Compound & Symmetry & Functional & Average distance between Re and its 6 nearest neighbours [angstrom] \\
\hline
Re3S3Se2Te & Cm & r2SCAN+D3(BJ) & 2.489 \\